{"compound": "interstitial O near the interface of amorphous Al2O3 on bixbyite In2O3(001)", "system": "0.4 Å into the amorphous Al2O3 from interface 2, bonded to 2 Al + 1 In at charge +2, bonded to 4 Al at charge -2", "method": "HSE06 hybrid DFT", "remark": "one site in one model; the defect moves or rebonds away from this site; its depth differs with its charge; this method missed its lab check", "isotropic O-17 hyperfine coupling of the atom with the most spin (charge state +1) [MHz]": -46.9}
{"compound": "interstitial O atom in the vicinity of the a-ZrO2/a-SiO2 interface", "system": "in a-ZrO2, 0.4 Å from interface 1, nearest neighbours 1 O + 1 Zr (q = +2) and 1 Si + 1 Zr (q = -2)", "method": "HSE06 hybrid DFT", "remark": "one site in one model; this method missed its lab check", "isotropic O-17 hyperfine coupling of the atom with the most spin (charge state -1) [MHz]": -51.0}
{"compound": "gallium substituting for hafnium near the interface of amorphous HfO2 on amorphous InGaZn4O7", "system": "6-coordinated site (all O) in amorphous HfO2, 6.0 Å away from interface 2", "method": "HSE06 hybrid DFT", "remark": "one site in one model; a charge may be bound only by the small cell; this method missed its lab check", "isotropic O-17 hyperfine coupling of the atom with the most spin (charge state 0) [MHz]": -51.8}
{"compound": "zinc substituting for aluminum near the interface of amorphous Al2O3 on amorphous InGa3Zn2O8", "system": "4-coordinated site (all O) in amorphous Al2O3, 1.3 Å away from interface 2", "method": "HSE06 hybrid DFT", "remark": "one site in one model; a charge may be bound only by the small cell; this method missed its lab check", "isotropic O-17 hyperfine coupling of the atom with the most spin (charge state 0) [MHz]": -50.0}
{"compound": "interstitial O near the interface of amorphous HfO2 on amorphous In3GaZn2O8", "system": "1.4 Å into the amorphous HfO2 from interface 2, bonded to 2 Hf + 1 O at charge 0, bonded to 2 Hf + 1 Zn at charge -2", "method": "HSE06 hybrid DFT", "remark": "one site in one model; the defect moves or rebonds away from this site; this method missed its lab check", "isotropic O-17 hyperfine coupling of the atom with the most spin (charge state -1) [MHz]": -43.5}
{"compound": "O dangling bond (backed by one Si) near the interface of SiO2 on 3C-SiC(001)", "system": "z = 3.6 Å into amorphous SiO2, with z = 0 at interface 1", "method": "HSE06 hybrid DFT", "remark": "one site in one model; this method missed its lab check", "isotropic O-17 hyperfine coupling of the atom with the most spin (charge state 0) [MHz]": -34.0}
{"compound": "Zn vacancy with added H near the interface of amorphous Al2O3 on ZnO(11-20)", "system": "2.3 Å deep in ZnO, measured from interface 1", "method": "HSE06 hybrid DFT", "remark": "one site in one model; this method missed its lab check", "isotropic O-17 hyperfine coupling of the atom with the most spin (charge state +2) [MHz]": -49.6}